Within r2SCAN meta-GGA, substitutional Mn on the Al site at the Σ7(321)[-111] symmetric tilt grain boundary in CsCl-type RuAl (1.0 solute atoms per nm²) (remark: the solute's site lies off the boundary plane) is found to have a shortest Mn-Ru distance of 2.50 Å, a shortest Mn-Al distance of 2.72 Å, a Bader charge of the Mn solute of 0.65 e, an expansion normal to the boundary, relative to the clean one of 0.00 Å and a magnetic moment of the Mn solute of 3.15 μB.